crystal; space group; case; method; remark; result
SiH(CH3)3 adsorbed on CH3-precovered Ir(111) with 7.8 CH3 per nm²; -; 1.03 nm² cell; rev-vdW-DF2; -; "C-Si bond length within the adsorbate 1.88 Å; Si-H bond length within the adsorbate 1.50 Å"
elementary step HCpEt* → CpEt* + H* on the (0001) surface of cobalt; -; EtCpH: 1-ethylcyclopentadiene; harmonic transition-state theory on RPBE//rev-vdW-DF2; -; "log10 of the backward rate constant in s⁻¹ (300 °C, per site at unit coverages) 5.2; log10 of the reaction probability per collision from the gas (300 °C) -8.1"
gas-phase electron-impact dissociative ionization e + Mo(CO)(NO) → Mo(CO)⁺ + NO + 2e; -; -; r2SCAN-D4//ωB97X-D3(BJ); "not checked against measurements; a ground state's spin is unsure"; thermochemical threshold energy at 0 K 9.89 eV
non-crystalline Al2O3 with 7.2 surface OH groups per square nanometer; -; "MoOCl4 adsorbed on a full inhibitor layer of acetylacetone (enol) (bound by Hacac + OH* → C5H7O2* + H2O; 3.6 per nm²), less one molecule per cell,, 1.11 nm² cell"; rev-vdW-DF2//r2SCAN+rVV10; "not checked against measurements; a better pose may have been missed; one patch of a glass that a learned potential made; the slab has a lower form"; molecular adsorption energy (negative if bound) -0.66 eV
cubic Pd; Fm-3m; one sulfur atom captured by a single vacancy, S next to 8 Pd; r2SCAN+rVV10 on rescaled r2SCAN geometries; "not checked against measurements; run without spin, though r2SCAN would give the crystal moments"; "binding energy of interstitial S to the vacancy (positive if they attract, without zero-point energy) 1.50 eV; binding energy of interstitial S to the vacancy (positive if they attract, with zero-point energy from r2SCAN) 1.54 eV"
low-density a-InGaZnO4 model with ρ = 5.24 g·cm⁻³; -; O atom (bonded to 1 In and 2 Zn at 1.80 to 2.12 Å), defect-free, quenched sample 6; LAK on r2SCAN geometries; "such values missed their lab check; a learned potential made the glass; the sign means little, as η is near 1"; quadrupole coupling C_Q of ¹⁷O -2.39 MHz
hydroxylated monoclinic ZrO2(-111) facet bearing 4.5 bridging OH groups per square nanometer; -; "reaction O-H* + Hf(NMe2)4 → O-Hf(NMe2)3* + HNMe2 (Hf(NMe2)4 = tetrakis(dimethylamido)hafnium) at a full inhibitor layer of aniline (bound by aniline + OH* → C6H6N* + H2O; 2.3 per nm²), less one molecule per cell,, 1.33 nm² cell"; r2SCAN+rVV10; other bonds change too; "reacting H-N distance at the transition state 1.24 Å; reacting Hf-O distance at the transition state 2.22 Å; reacting O-H distance at the transition state 1.24 Å; reacting Hf-N distance at the transition state 2.21 Å"
cubic Rh; Fm-3m; freestanding 1.76 nm (111) film, 8 atomic layers, with 8 N atoms/nm² adsorbed in an ordered layer on the top face, 300 K, current along [10-1]; PBEsol on rescaled r2SCAN geometries; "not checked against measurements; functionals differ widely on its moments; for the clean film: the relaxation wasn't fully converged"; ratio to the clean film's ballistic conductance (along the same crystal direction) 0.862
a-HfO2 (F coverage: 6.7 nm⁻²); -; RuO4 adsorbed, 1.19 nm² cell; transition-state theory on HSE06-D3(BJ)//r2SCAN+rVV10; "not checked against measurements; one patch of a glass that a learned potential made; the slab has a lower form"; "Arrhenius activation energy of molecular desorption (250 °C) 0.79 eV; log10 of the rate constant of molecular desorption in s⁻¹ (150 °C) 6.4; log10 of the rate constant of molecular desorption in s⁻¹ (250 °C) 8.2; log10 of the rate constant of molecular desorption in s⁻¹ (350 °C) 9.4; log10 of the rate constant of molecular desorption in s⁻¹ (450 °C) 10.3"
isolated slab of 4 cation layers cleaved from bulk rutile TiO2 (P42/mnm) along the (110) plane; -; 2×1 cell, with 4 HF taken up on each face per 38 Å² cell; r2SCAN on r2SCAN+rVV10 geometries; "not checked against measurements; some molecules are loosely bound and turn easily; sensitive to the arrangement of H"; magnitude of the difference between its faces' vacuum levels 0.00 eV
the gas-phase dissociative electron attachment e⁻ + BMe(NH3) → B(NH3)⁻ (as loosely held pieces) + CH3; -; -; ωB97M-V//ωB97X-D3(BJ); not checked against measurements; thermochemical threshold energy at 0 K 0.06 eV
amorphous Si2N2O surface bearing 1.7 NH2 groups, 3.4 OH groups and 3.4 NH groups per square nanometer; -; etch step (*NH)2(*O)SiF + HF(g) + NH3(g) → (*NH)(*O)SiF2 + *NH2 + NH3(g) (HF breaking the Si-N back bond, with NH3 as the proton's relay), at the Si that starts bonded to F at 1.59, O at 1.64, N at 1.69 and N at 1.71 Å, whose 1.71 Å bond breaks, 1.18 nm² cell; transition-state theory on HSE06-D3(BJ)//r2SCAN+rVV10; "r2SCAN+rVV10 missed its lab check on barriers; its edge-sharing tetrahedra may be unusually reactive; one patch of a glass that a learned potential made; one site of one small amorphous model; the surface is metastable, as it has a lower form"; "log10 of the rate constant of crossing the barrier in s⁻¹ (from the adsorbed state, 25 °C) 4.4; log10 of the rate constant of crossing the barrier in s⁻¹ (from the adsorbed state, 250 °C) 7.4; log10 of the rate constant of crossing the barrier in s⁻¹ (from the adsorbed state, 600 °C) 8.9"
Al; Fm-3m; Co on Al's site at the intrinsic stacking fault on (111); r2SCAN meta-GGA; "this method missed its lab check; the reference site may not be converged"; change in the fault energy per 1% of sites (estimated for a dilute random solution) 6.1 mJ/m²
non-crystalline SiO2 with 4.1 surface OH groups per square nanometer; -; reaction butanal → C4H8O* (in which the surface's O-Si bond parts), 1.45 nm² cell; r2SCAN+rVV10; "this method missed its lab check on barriers; one patch of a glass that a learned potential made; the slab has a lower form"; "activation barrier (from the adsorbed state) 1.85 eV; transition-state energy (relative to the separated reactants) 0.66 eV"
Hdmap adsorbed on Al/Ni-terminated NiAl(110); -; Hdmap: 1-dimethylamino-2-propanol; RPBE//rev-vdW-DF2; the same calculation in rev-vdW-DF2 missed its lab check; "adsorption energy (negative if bound) -0.12 eV; formation energy (against CH4(g), H2O(g), NH3(g) and H2(g)) 5.51 eV"
oxygen interstitial impurity at the Σ75 asymmetric boundary in bcc molybdenum ((3 -4 0)/(2 -11 10), 52.2° misorientation); -; site ranked 1 of 142 from the most stable by a learned potential, 0.67 solute atoms per nm²; PBEsol + Landauer transport; the same calculation in r2SCAN missed its lab check on pure metals' clean boundaries; "specific resistance added to the clean boundary's 0.013 fΩ m²; specific resistance 0.919 fΩ m²; mean electron reflection probability (incident from the (3 -4 0) grain) 53.1 %; mean electron reflection probability (incident from the (2 -11 10) grain) 52.4 %; Landauer conductance per area 0.5742 ×10¹⁵ S/m²"
polar orthorhombic (Pca21) Hf0.5Zr0.5O2 with Gd on 12.5% of the cation sites and compensating vacancies on 3.12% of the O sites; -; (111) film at -2% biaxial strain, one quasi-random Hf14Zr14Gd4O62 cell; HSE06 on r2SCAN+rVV10 geometries; "not checked against measurements; 4f levels left out"; calculated band gap (counting any defect levels) 5.31 eV
α-PbO2-type TiO2 with 2 La for Ti and 1 O vacancy in 12 formula units; -; lowest arrangement found, stress-free; r2SCAN+rVV10; "this method missed its lab check; the rutile cell is probably only metastable; the rutile cell is partly reconstructed; the rutile cell can't hold a distortion that may lower it; the α-PbO2-type cell is probably only metastable; the α-PbO2-type cell is partly reconstructed; these methods wrongly put other TiO2 phases below rutile; the α-PbO2-type cell's phonons weren't tested"; energy relative to the rutile phase -92.4 meV per formula unit
rhombohedral LaAlO3; R-3c; F migration by the interstitial mechanism, path: the lowest for long-range travel, charge -1; r2SCAN meta-GGA; "rough, as the host's stress is far from linear; a rival form or path lies close; depends on the cell's size; not checked against measurements"; "migration barrier at a hydrostatic volume change of -1.5% 0.834 eV; migration barrier at a hydrostatic volume change of +1.5% 0.621 eV"
short-circuited TiN(110)/wurtzite AlN(0001)/TiN(110) capacitor; -; 8 cation planes thick, rock-salt TiN strained to fit the film, abrupt single-domain model; PBEsol with a finer k-mesh on r2SCAN+rVV10 geometries; "the same calculation in r2SCAN+rVV10 missed its lab check; the electrode is strained by up to 6.0%; includes any change in the interface's bonding"; change in the electron barrier on polarization switching (pointing away from the electrode minus toward it) 1.39 eV
amorphous In-Zn oxide (In:Zn = 5:1); -; In atom (bonded to 6 O at 2.04 to 2.49 Å), defect-free, quenched sample 1; HSE06 on r2SCAN geometries; "such values missed their lab check, which had only other elements; a learned potential made the glass"; quadrupole coupling C_Q of ¹¹⁵In 251 MHz
one W atom on free-standing monolayer 1T-PtS2 with one S vacancy in the upper face; -; at the transition state for passing through; r2SCAN+rVV10; -; "height above the sheet's mid-plane -2.72 Å; Bader charge of W 0.85 e; Hirshfeld moment of W 3.73 μB; net spin moment 4 μB; shortest W-S distance 2.31 Å; shortest W-Pt distance 2.99 Å"
diamond cubic Si; Fd-3m; interstitial Zr, charge +2, spin 1, about C3v symmetry, nucleus: Si with 4 Si at 2.35 Å, 6.12 Å from the atom with the most spin, mean of 6 alike; r2SCAN on HSE06 geometries; the isotropic part lacks core polarization; "isotropic ²⁹Si hyperfine coupling a -4.38 MHz; axial ²⁹Si hyperfine coupling b (A∥ = a + 2b) -0.46 MHz"
dissociation of adsorbed MoOBr2 into adsorbed MoOBr and Br on Mo/N-terminated β-Mo2N(001); -; -; r2SCAN+rVV10//rev-vdW-DF2; the same calculation in rev-vdW-DF2 missed its lab check; activation barrier from the adsorbed reactant 0.32 eV